Computed values

Task: estimate the DFT (r2SCAN) result for the (101̄1) face of Tl₂CrF₆ (thallium chromium fluoride) (space group P3̄m1) (10.4 Å film).
Answer: largest spin moment on one atom 1.744 μB

Q: What does DFT (PBEsol) give for Rb₂NaMnO₄ (rubidium sodium manganese oxide) (space group P2₁/m)?
A: The largest spin moment on one atom is 1.444 μB.

Task: estimate the DFT (PBEsol) result for Se_{I} (site 1 of 3) in CsRb₄I₅ (cesium rubidium iodide) (space group Immm) (1 in 15) (remark: doubtful: two programs disagree under PBEsol).
Answer: largest spin moment on one atom 0.802 μB

Q: What does r2SCAN+D3(BJ) give for a neutral N-on-Ag antisite in AgCN4H4 (space group P-1) (40-atom cell) (remark: doubtful: differences from other cells or methods may come from unequal k-meshes, smearings or other settings)?
A: The largest spin moment on one atom is 0.811 μB.

Task: estimate the DFT (r2SCAN) result for Lu_{Ag} in silver tetracyanoborate (space group P4̄3m) (1 in 4) (remark: doubtful: differences from other cells or methods may come from unequal k-meshes, smearings or other settings).
Answer: largest spin moment on one atom 0.164 μB

Task: estimate the r2SCAN+rVV10 result for the (112̄0) face of RbMgCrBr₆ (rubidium magnesium chromium bromide) (space group P312) (10.0 Å film).
Answer: largest spin moment on one atom 2.955 μB

Q: What does DFT (r2SCAN) give for Al substituting for V in TaVO5 (space group Pnma) (1 in 4)?
A: The largest spin moment on one atom is 0.254 μB.

Q: What does PBEsol+SOC give for TiMnO4 (space group P2/c) (remark: not the ground state)?
A: The largest spin moment on one atom is 2.657 μB and the largest orbital moment on one atom, in size is 0.021 μB.

Q: What does mBJ give for a neutral H interstitial in KTlCl2 (space group R-3m) (28-atom cell) (remark: doubtful: differences from other cells or methods may come from unequal k-meshes, smearings or other settings)?
A: The largest spin moment on one atom is 0.439 μB.

Task: estimate the hybrid DFT (HSE06) result for the (100) surface of Cu2MnSiS4 (space group I-42m) (13.2 Å film).
Answer: largest spin moment on one atom 4.347 μB

Task: estimate the HSE06+D3(BJ) result for Se_{I} (site 1 of 2) in S₄O₁₅I₂ (space group P1) (25% Se) (remark: doubtful: differences from other cells or methods may come from unequal k-meshes, smearings or other settings).
Answer: largest spin moment on one atom 0.273 μB

Task: estimate the hybrid DFT (HSE06) result for the Co-Pt compound Co₈Pt₃ (space group C2/m) (remark: doubtful: the cells may be in different spin or electronic states, so their differences needn't come from the stated change).
Answer: largest spin moment on one atom 2.220 μB

Task: estimate the DFT-LDA result for the (010) face of Cr₂Ag₂SbS₆ (space group C2/m) (16.1 Å film).
Answer: largest spin moment on one atom 3.002 μB

Q: What does AM05 give for SrCrMn₂F₈ (strontium chromium manganese fluoride) (space group Cmmm) (remark: not the ground state)?
A: The largest spin moment on one atom is 4.631 μB.

Q: What does r2SCAN+D3(BJ) give for a vanadium substitutional on tantalum (site 1 of 2) in 4Hb-tantalum disulfide (1 in 12)?
A: The largest spin moment on one atom is 1.784 μB.

Q: What does DFT (PBEsol) give for the (010) face of MnAlSi (manganese aluminum silicide) (space group Pnma) (9.1 Å film)?
A: The largest spin moment on one atom is 2.896 μB.

Task: estimate the hybrid DFT (HSE06) result for a thin film exposing the (001) face of IrNiO₄ (iridium nickel oxide) (about 10 Å thick (on the ordered crystal's own axes), with N for the outermost O).
Answer: largest spin moment on one atom 1.210 μB

Task: estimate the PBEsol+SOC result for In_{Mo} (site 1 of 2) in β′-molybdenum trioxide (1 in 8).
Answer: largest spin moment on one atom 0.559 μB and largest orbital moment on one atom, in size 0.006 μB

Q: What does r2SCAN+rVV10 give for cesium manganese chloride (space group Pm3̄m)?
A: The largest spin moment on one atom is 4.534 μB.

Q: What does DFT (PBEsol) give for the (112̄0) face of RbNdS₂ (rubidium neodymium sulfide) (space group R3̄m) (4.1 Å film)?
A: The largest spin moment on one atom is 2.886 μB.

Task: estimate the hybrid DFT (HSE06) result for Se_{Br} (site 2 of 2) in Fr₅AuBr₄ (francium gold bromide) (space group Fmmm) (1 in 12) (remark: doubtful: two programs disagree under PBEsol).
Answer: largest spin moment on one atom 0.883 μB

Task: estimate the DFT (PBEsol) result for As_{S} in Ba₂SH₂ (space group P3̄m1) (1 in 6) (remark: doubtful: two programs disagree under PBEsol).
Answer: largest spin moment on one atom 0.522 μB

Task: estimate the PBEsol+SOC result for neutral V_{Ba} (6-fold site) in 6H hexagonal perovskite Ba₃SrTa₂O₉ (30-atom cell).
Answer: largest spin moment on one atom 0.279 μB and largest orbital moment on one atom, in size 0.039 μB

Task: estimate the DFT (r2SCAN) result for AgCuF₆ (silver copper fluoride) (space group R3̄).
Answer: largest spin moment on one atom 1.069 μB